Computed values

At the DFT-r2SCAN level, cesium gold arsenide (Cs2AuAs) (space group Cmcm, #63) shows a maximum distance from Au to its first-shell neighbors of 2.502 Å.
According to DFT-r2SCAN, the Nb-Au compound NbAu5 (space group Cmmm, #65) (uniaxial strain ∥ [001]: -0.8%) has a maximum distance from Au to its first-shell neighbors of 3.039 Å and a mean lateral strain ε_lat of 0.362 %.
According to DFT-r2SCAN, the Au-Ag compound Au3Ag (space group Pmm2, #25) (under an applied pressure of 3 GPa) has a maximum distance from Au to its first-shell neighbors of 2.915 Å and a ΔV/V_0 of -2.048 %.
According to DFT-r2SCAN, Zr3CuAu2Ga3Sn3 (space group P-1, #2) has a maximum distance from Au to its first-shell neighbors of 3.128 Å.
According to DFT-r2SCAN, the Au-Zn-Al compound Au3Zn2Al (space group Cmmm, #65) (under an applied pressure of 10 GPa) has a maximum distance from Au to its first-shell neighbors of 3.170 Å and a ΔV/V_0 of -6.049 %.
According to DFT-r2SCAN, eta-AuSn4 (space group Ccce, #68) (uniaxial strain ∥ [001]: +1.6%) has a maximum distance from Au to its first-shell neighbors of 2.911 Å and a mean lateral strain ε_lat of -0.457 %.
At the DFT-r2SCAN level, the Pt-Au compound PtAu2 (space group C2/m, #12) (uniaxial strain ∥ [100]: +2.4%) shows a maximum distance from Au to its first-shell neighbors of 2.938 Å and a mean lateral strain ε_lat of -1.038 %.
According to DFT-HSE06, Rb2AuCl (space group Cmcm) has a maximum distance from Au to its first-shell neighbors of 3.009 Å.
According to r²SCAN+D3(BJ), gold gallium telluride (AuGaTe2) (space group P1, #1) (biaxially strained by -0.5% in the (001) plane) has a maximum distance from Au to its first-shell neighbors of 3.597 Å.
According to DFT-r2SCAN, Ca4Cu3AuGa2 (space group Cm) (+2% biaxial strain in the (001) plane) has a maximum distance from Au to its first-shell neighbors of 3.175 Å and an out-of-plane strain ε_⊥ for the (001) orientation of -0.886 %.